Computed values

* Mn2CoSn [F-43m], Cr substituting for Mn (next to 4 Mn and 4 Sn), 1 in 16: PBEsol (remark: doubtful) density of states within about 0.4 eV of the Fermi level 0.939 states/eV per atom, spin polarisation near the Fermi level 39.19 %, largest spin moment on one atom 3.009 μB